Simulation summary

We ran r2SCAN+rVV10 on monoclinic TiMo3As4 in Pm and found that its G-modulus is 89 GPa and its elastic modulus is 227 GPa.
Measurements on DyTaO4 (phase not stated) find a Young's modulus of 135.45 GPa. We ran r2SCAN on M-fergusonite DyTaO4 and found that its G-modulus is 79 GPa and its elastic modulus is 205 GPa.
When tetragonal CoIr4 in I4/m is calculated with r2SCAN, the G-modulus is 200 GPa and the elastic modulus is 499 GPa.
We ran r2SCAN on monoclinic Tb6AuTe5 in C2/m and found that its G-modulus is 35 GPa and its elastic modulus is 88 GPa.
When Ca2Pt2Sb in Immm is calculated with r2SCAN, the G-modulus is 38 GPa and the elastic modulus is 100 GPa.
We ran PBEsol on alpha-Ta2C in P-3m1 and found that its G-modulus is 147 GPa and its elastic modulus is 374 GPa.
When orthorhombic CaCo2B6 in Immm is calculated with r2SCAN, the G-modulus is 150 GPa and the elastic modulus is 366 GPa.
When monoclinic MnTi15S32 in Cm is calculated with r2SCAN, the G-modulus is 33 GPa and the elastic modulus is 81 GPa.
We ran r2SCAN+rVV10 on CoSn-type PtTl and found that its G-modulus is 44 GPa and its elastic modulus is 117 GPa.
We ran r2SCAN+rVV10 on monoclinic LiSn4Te5 in C2/m and found that its G-modulus is 22 GPa and its elastic modulus is 56 GPa.
When Ta3AlC2 in P63/mmc is calculated with PBEsol, the G-modulus is 168 GPa and the elastic modulus is 407 GPa.
We ran r2SCAN on tetragonal CaAu2O4 in I4_1/a and found that its G-modulus is 53 GPa and its elastic modulus is 138 GPa.